formula	case	method	remark	result
the aqueous cleavage of the Si-Si bond of SiF3-SiH3 (a cluster model of silicon) by HF2⁻	3 further explicit waters, etchant at 1 mol/L, associative path	ωB97M-V/SMD//B3LYP-D4	this method missed its lab check	E_el(reactant complex) − E_el(separated reactants) -37.2 kJ/mol; relative electronic energy of TS1 (Si–F bond forming, separated reactants = 0) -39.9 kJ/mol; electronic energy of the first intermediate (adduct) relative to the separated reactants -79.6 kJ/mol; electronic energy of the second transition state relative to the separated reactants (Si-F forms and H transfer) -63.6 kJ/mol; electronic energy of the adduct intermediate IM2 with respect to the separated reactants -84.3 kJ/mol; electronic energy of the third transition state relative to the separated reactants (Si-Si breaks and H transfer) -22.8 kJ/mol
wurtzite AlN alloyed with Lu at 25% of the cation sites	cell and ions relaxed to zero stress, one Al₃₆Lu₁₂N₄₈ SQS cell, single ferroelectric domain	r2SCAN meta-GGA	not checked against measurements	C11 308 GPa; C12 137 GPa; C13 122 GPa; C33 262 GPa; C44 97 GPa
formation of [Fe(C₂H₂O₂S)(H₂O)₄]⁺ from [Fe(H₂O)₆]³⁺ and C₂H₂O₂S²⁻ in aqueous solution with release of 2 H₂O	ligand, in any protonation state: thioglycolate	ωB97M-V/SMD//B3LYP-D4 with no outer waters	this method missed its lab check; the method's mean absolute error on like measurements is 8.1 log units; a ligand is largely a radical, so the oxidation state is only formal	lg K for complex formation at 25 °C 40.7; standard Gibbs energy of reaction (Δ_rG°) at 25 °C -232.4 kJ/mol
F–P bond scission of PF* to F* + P* over Ru(0001)	-	harmonic transition-state theory on r2SCAN+rVV10//rev-vdW-DF2	the same calculation in rev-vdW-DF2 missed its lab check on barriers	200 °C forward rate constant, log10(k/s⁻¹) 3.0; 300 °C forward rate constant, log10(k/s⁻¹) 4.8; 400 °C forward rate constant, log10(k/s⁻¹) 6.0; lg(k_rev/s⁻¹) at 300 °C, site-normalised, unit coverages 4.2
clean Cu(111)	RuO4 adsorbed on a full inhibitor layer of methanethiol (bound by MeSH → CH3S* + ½ H2; 6.1 per nm²), less one molecule per cell,, slab cell with a surface area of 1.48 nm²	transition-state theory on r2SCAN+rVV10	not checked against measurements; the inhibitors move aside, over an unknown barrier; with estimated vibrations	Arrhenius activation energy of molecular desorption at 250 °C 3.00 eV; log₁₀ of the Arrhenius prefactor for desorption of the intact molecule, in s⁻¹, at 250 °C 17.0; log10 of the first-order rate constant for molecular desorption in s⁻¹ at 150 °C -18.7; log10 of the first-order rate constant for molecular desorption in s⁻¹ at 250 °C -11.9; log10 of the first-order rate constant for molecular desorption in s⁻¹ at 350 °C -7.3
hydroxylated wurtzite ZnO(0001) (5.6 bridging OH/nm²)	surface Zn atom (bonded to 3 O, and to O of the adsorbate; 1.3 Å below the adsorbate-free surface's top heavy atom; Zn-O 1.96 to 1.98 Å, Zn-adsorbate O 2.06 Å) beside intact adsorbed acetic acid, adsorbed at an areal density of 0.92/nm²	HSE06 ΔSCF on r2SCAN+rVV10 geometries	the slab has an unscreened polarization field; the slab's own field lowers the top's lines by roughly 0.2 eV against the substrate's; at best metastable, as a reacted form is lower; a bond of the surface opens	zinc 2p3/2 core-electron binding energy shift (ΔCEBE) from the same level in the substrate 0.45 eV
H loss from cyclo[CH₂CH₂CH₂CH₂CH₂CH₂]* to the surface, giving cyclo[CH₂CH₂CH₂CH₂CH₂CH]* + H*, on Ir(211)	-	harmonic transition-state theory on r2SCAN+rVV10//rev-vdW-DF2	the same calculation in rev-vdW-DF2 missed its lab check on barriers	200 °C forward rate constant, log10(k/s⁻¹) 10.8; 300 °C forward rate constant, log10(k/s⁻¹) 11.2; 400 °C forward rate constant, log10(k/s⁻¹) 11.4; lg(k_rev/s⁻¹) at 300 °C, site-normalised, unit coverages 3.8; log10 of the reaction probability per gas-surface collision at 300 °C 0.0
zincblende BP	substitutional indium on the boron site (In_B)	DD-RSH-CAM	this charge state isn't settled	shortest In–P bond length, q = +1 2.28 Å; In dopant offset from the lattice site at q = +1 0.07 Å